Calculated properties

Nb3MnFe2 [P4/mmm] by DFT-PBEsol => V/N 13.9 Å³/atom
orthorhombic Mn3PtPdNi7 [#69] by DFT-r2SCAN => V/N 12.1 Å³/atom
trigonal Si9C7 [#156], 4 GPa by rev-vdW-DF2 => V/N 11.2 Å³/atom
tetragonal Cu4InSn2Sb [#139] by PET-OMat-S (machine-learned potential) => V/N 20.1 Å³/atom